First-principles data

formula; symmetry; method; bare plasma frequency ωpl [eV]; √⟨v_F²⟩ [×10⁵ m/s]; ρ0 × λ [×10⁻¹⁶ Ω m²]; lowest free-carrier plasma energy [eV]; Drude plasma energy (maximum over directions) [eV]; product of bulk resistivity and mean free path (ρ0λ) along the optimal axis [×10⁻¹⁶ Ω m²]
Hf4GaSi; P4/mcc; r2SCAN; 3.34; 3.70; 17.5; 2.92; 4.04; 11.4